Simulation summary

[r²SCAN] PrNdCu2O2S2 (P4mm): O 2p PDOS per atom integrated over occupied states = 4.8, mean energy of the filled oxygen 2p states measured from the valence band edge = -3.41 eV, S 3p PDOS per atom integrated over occupied states = 4.9, mean energy of the filled sulfur 3p states measured from the valence band edge = -3.83 eV
[r2SCAN+rVV10 shifted to the HSE06 gap] triclinic C12H8ClNO5S (P-1, no. 2): RI (long-wavelength limit) = 1.80, ε_inf = 3.25, index of refraction n for 589 nm light = 1.86, long-wavelength birefringence = 0.331, birefringence (λ = 589 nm) = 0.377, Abbe number (νd) = 20